- Ru(0001) (clean surface), surface Ru atom (bonded to 9 Ru, and to B and Cl of the adsorbate; 0.1 Å above the adsorbate-free surface's top heavy atom; one of 3 alike) beside intact adsorbed BCl3, areal coverage of 0.99 per square nanometer: r²SCAN+rVV10 (remark: at best metastable, as a reacted form is lower) smallest bond length d(Ru–Ru) 2.61 Å, longest Ru–Ru bond 2.80 Å, Ru–B(ads) bond length 2.35 Å, Ru–Cl(ads) bond length 2.44 Å